Calculated properties

| crystal | space group | case | method | mean outward shift of the defect site's first shell of neighbours [Å] | largest shift of a host atom [Å] |
|---|---|---|---|---|---|
| Zr₄TiNbN₆ | P3m1 | Zr_Nb⁰ center, 48-atom cell | DFT (r2SCAN) | 0.014 | 0.115 |